Simulation summary

r2SCAN with a full core hole predicts that an O atom (neighbours Ga at 1.91 Å (which has 4 O), Zn at 1.92 Å (4 O), Ga at 1.94 Å (4 O), Zn at 2.43 Å (4 O); 2.71 Å from the defect) at an O vacancy (charge +2; the missing O was bonded to 2 In and 2 Zn; nearest metals In at 2.0 Å, Zn at 2.2 Å, Zn at 2.3 Å, Ga at 3.4 Å and Ga at 3.8 Å) in low-density non-crystalline InGaZnO4 (mass density 5.24 g/cm³) (broadening of 1 eV, energy axis shifted so the ZnO peak matches experiment) (remark: such values missed their lab check; a learned potential made the glass; includes a lasting rearrangement of the glass) has an O K-edge XANES onset energy at σ = 0.25 Mb of 532.52 eV, an O K-edge XAS centroid (528–548 eV) of 538.94 eV, a 1st peak energy in O K-XANES (of 4 peaks) of 534.4 eV, an O K-edge XAS peak position (peak 2 of 4) of 538.7 eV, an energy of the 3rd of 4 absorption maxima at the oxygen K edge of 542.5 eV and an energy of the 4th of 4 peaks in the oxygen K-edge X-ray absorption spectrum of 545.0 eV.